SrV10O15 (Cmce) | r²SCAN+U | heat of formation -2.5 eV/atom